[r2SCAN] GaRh5Nb4 [Pmmm, orthorhombic]: principal EFG component V_zz at the Ga site = 6.24 ×10²¹ V/m², quadrupole asymmetry parameter for gallium = 0.44, magnitude of C_Q(Ga) = 25.8 MHz, highest ν_NQR(Ga) = 13.3 MHz
[r2SCAN] Sn3Ta2Y4C3 [C2/c, monoclinic]: principal EFG component V_zz at the Ta site = 18.7 ×10²¹ V/m², quadrupole asymmetry parameter for tantalum = 0.30, magnitude of C_Q(Ta) = 1435 MHz, highest ν_NQR(Ta) = 305 MHz
[r2SCAN] Pd8YSr3 [R3m, rhombohedral]: principal EFG component V_zz at the Y site = -0.19 ×10²¹ V/m², quadrupole asymmetry parameter for yttrium = 0.00
[r2SCAN+rVV10] BaY2Cl8 [C2/c]: principal EFG component V_zz at the Ba site = -6.81 ×10²¹ V/m², quadrupole asymmetry parameter for barium = 0.76, magnitude of C_Q(Ba) = 38.9 MHz, highest ν_NQR(Ba) = 21.2 MHz, principal EFG component V_zz at the Y site = -5.73 ×10²¹ V/m², quadrupole asymmetry parameter for yttrium = 0.76
[r2SCAN] Ni4AlSi [C2/m]: principal EFG component V_zz at the Al site = 0.63 ×10²¹ V/m², quadrupole asymmetry parameter for aluminum = 0.06, magnitude of C_Q(Al) = 2.25 MHz, highest ν_NQR(Al) = 0.674 MHz, principal EFG component V_zz at the Si site = -1.22 ×10²¹ V/m², quadrupole asymmetry parameter for silicon = 0.80
[r2SCAN+U] NaAg2CrCl6 [P21/c]: principal EFG component V_zz at the Cr site = 0.99 ×10²¹ V/m², quadrupole asymmetry parameter for chromium = 0.62, magnitude of C_Q(Cr) = 3.59 MHz, highest ν_NQR(Cr) = 1.91 MHz
[r2SCAN] Ca3GaN [Pm-3m]: principal EFG component V_zz at the Ca site = -9.01 ×10²¹ V/m², quadrupole asymmetry parameter for calcium = 0.00, magnitude of C_Q(Ca) = 8.89 MHz, highest ν_NQR(Ca) = 1.91 MHz, principal EFG component V_zz at the Ga site = 0.00 ×10²¹ V/m², principal EFG component V_zz at the N site = 0.00 ×10²¹ V/m²
[r2SCAN+rVV10] Bi2CdBa [I4/mmm, tetragonal]: principal EFG component V_zz at the Ba site = 1.21 ×10²¹ V/m², quadrupole asymmetry parameter for barium = 0.00, magnitude of C_Q(Ba) = 6.93 MHz, highest ν_NQR(Ba) = 3.46 MHz, principal EFG component V_zz at the Cd site = -2.75 ×10²¹ V/m², quadrupole asymmetry parameter for cadmium = 0.00
[r2SCAN+rVV10] C11H15BINO4 [P21, monoclinic]: principal EFG component V_zz at the B site = 3.08 ×10²¹ V/m², quadrupole asymmetry parameter for boron = 0.39, magnitude of C_Q(B) = 3.02 MHz, highest ν_NQR(B) = 1.55 MHz, principal EFG component V_zz at the N site = 2.25 ×10²¹ V/m², quadrupole asymmetry parameter for nitrogen = 0.86
[r2SCAN+rVV10] CsFe4HC13O13 [Cc, monoclinic]: principal EFG component V_zz at the Cs site = -6.28 ×10²¹ V/m², quadrupole asymmetry parameter for cesium = 0.66, magnitude of C_Q(Cs) = 0.521 MHz, highest ν_NQR(Cs) = 0.107 MHz, principal EFG component V_zz at the H site = -0.72 ×10²¹ V/m², quadrupole asymmetry parameter for hydrogen = 0.65
[r2SCAN] CuPt5Nb [P4/mmm, tetragonal]: principal EFG component V_zz at the Nb site = -2.94 ×10²¹ V/m², quadrupole asymmetry parameter for niobium = 0.00, magnitude of C_Q(Nb) = 22.7 MHz, highest ν_NQR(Nb) = 3.79 MHz, principal EFG component V_zz at the Cu site = 0.92 ×10²¹ V/m², quadrupole asymmetry parameter for copper = 0.00
[r2SCAN+U+rVV10] CrCaKBr6 [P-31c, trigonal]: principal EFG component V_zz at the Br site = 24.6 ×10²¹ V/m², quadrupole asymmetry parameter for bromine = 0.42, magnitude of C_Q(Br) = 184 MHz, highest ν_NQR(Br) = 94.6 MHz